pyrochlore Ru$_{2}$Ca$_{2}$O$_{7}$ was studied in HSE06, where its calculated electronic band gap equals 0.84 eV.

triclinic B$_{3}$NO$_{6}$ (space group #1) (start: HSE06) was studied in GW (G₀W₀@HSE06), where its calculated electronic band gap equals 5.82 eV.

monoclinic Tc$_{2}$MoB$_{2}$ (space group #12) was studied in PBEsol, where its calculated electronic band gap equals 0.00 eV.

triclinic Ti$_{7}$Fe$_{17}$O$_{32}$ (space group #1) was studied in r2SCAN+U, where its calculated electronic band gap equals 0.99 eV.